Computed values

At the r2SCAN level, As4Hf3NiPd3 (space group Pm, no. 6) (T = 600 K) (remark: metallic, and in good metals electrons carry most of the heat; the lattice part leaves out scattering by electrons, so may be too high) shows a κ_L of 1.5 W m⁻¹ K⁻¹, a phonon thermal conductivity of the isotopically pure crystal of 1.5 W m⁻¹ K⁻¹, a phonon thermal conductivity κ_ph in grains of size 100 nm of 1.1 W m⁻¹ K⁻¹, a lattice contribution to the thermal diffusivity of 0.62 mm²/s, a volumetric heat capacity at constant volume of 2.34 MJ/(m³ K) and a heat-capacity-weighted mean anharmonic linewidth relative to frequency (%) of 4.2.